DFT-PBEsol run on Cd1 Hg1 Se2 Te2 Zn2 (space group Pm), superlattice period 1 + 1 finished: density = 6.328 g/cm³, mean distance to the nearest neighbour = 2.535 Å, lattice constant a = 7.434 Å, lattice constant b = 4.308 Å, lattice constant c = 7.448 Å, β of the conventional cell = 109.5 °